Simulation summary

formula	space group	system	theory	strain normal to the (11-20) plane [%]
ordered Cd0.25Zn0.75O	R3m	under biaxial strain of -2.4% in the (11-20) plane	DFT-HSE06	2.582